- 2H-tantalum diselenide: TASK electronic density of states near the Fermi level (within about 0.4 eV) 0.595 states/eV per atom
- Nb5Se4 [I4/m], Li substituting for Nb (7-fold site), 1 in 15: GFN1-xTB (tight binding) electronic density of states near the Fermi level (within about 0.4 eV) 1.305 states/eV per atom
- Pd3Ag2S [P4_132], neutral Ag on the Pd site, 24-atom cell: DFT-r2SCAN electronic density of states near the Fermi level (within about 0.4 eV) 0.312 states/eV per atom
- La3Ag4Sn2Ge2 [C2/m]: DFT-PBEsol (remark: doubtful: it relaxed to a cell whose proportions differ from the given one's by over 8%) electronic density of states near the Fermi level (within about 0.4 eV) 0.322 states/eV per atom, GH 48.35 GPa, VRH-averaged elastic modulus E 121.9 GPa, VRH Poisson's ratio 0.260, polycrystalline longitudinal sound velocity 4.281 km/s, speed of sound (shear waves, polycrystal) 2.437 km/s
- La8SiGe5 [I-4], neutral H interstitial, 28-atom cell: DFT-PBEsol (remark: doubtful: the average over energy may be far from the value at the Fermi level itself, and can even change the other way) electronic density of states near the Fermi level (within about 0.4 eV) 0.662 states/eV per atom
- alpha′-Ag3In [Pm-3m], Hg substituting for In, 1 in 8: DFT (LDA) (remark: doubtful) electronic density of states near the Fermi level (within about 0.4 eV) 0.319 states/eV per atom
- ordered Zr0.5Ti0.5Si2 [P-1]: OFR2 electronic density of states near the Fermi level (within about 0.4 eV) 0.292 states/eV per atom
- Pt3Cu2Al2 [R3m], Ag replacing Pt (next to 3 Al, 3 Cu and 6 Pt), 8.33% Ag: BEEF-vdW electronic density of states near the Fermi level (within about 0.4 eV) 0.419 states/eV per atom
- MgAu2Ga [P6_3/mmc], In replacing Ga, 1 in 8: DFT-r2SCAN electronic density of states near the Fermi level (within about 0.4 eV) 0.205 states/eV per atom
- Pd3Cu3In2 [Pmmm]: DFT-r2SCAN electronic density of states near the Fermi level (within about 0.4 eV) 0.308 states/eV per atom
- AgAl2Te4 [P-42m]: DFT-HSE06 electronic density of states near the Fermi level (within about 0.4 eV) 0.370 states/eV per atom
- Pt5Cu3 [R-3m]: DFT-HSE06 electronic density of states near the Fermi level (within about 0.4 eV) 0.453 states/eV per atom
- Sc10Ge4N3 [I4/mmm]: OFR2 electronic density of states near the Fermi level (within about 0.4 eV) 0.608 states/eV per atom
- HfRhPtZn [I-4m2], Ga replacing Pt, 1 in 8: HISS electronic density of states near the Fermi level (within about 0.4 eV) 0.288 states/eV per atom
- Sr2LaCu9 [C2/m], neutral vacancy on the Cu sublattice (site 1 of 3), 36-atom cell: DFT-PBEsol electronic density of states near the Fermi level (within about 0.4 eV) 0.547 states/eV per atom
- Hf15NbRh4Zn4 [I4mm]: GAM electronic density of states near the Fermi level (within about 0.4 eV) 0.671 states/eV per atom